Computed values

Sc3BaSb2 (space group P4/nmm, #129) by PBE => formation energy -0.74 eV/atom
caesium tellurite (space group P321, #150) by r2SCAN => formation energy -1.61 eV/atom
C15 Pt2Tm by r2SCAN => formation energy -1.20 eV/atom
ErMo6Se8 (space group R-3) by r2SCAN => formation energy -0.83 eV/atom
CoSr2SbO6 (space group P-1, #2) by r²SCAN+U => formation energy -2.29 eV/atom
Y2OsBI (space group P-6m2) by PBE => formation energy -0.64 eV/atom
KSiBO4 (space group I-4, #82) by r2SCAN => formation energy -2.70 eV/atom
PrSmThAl4 (space group Imm2) by r2SCAN => formation energy -0.44 eV/atom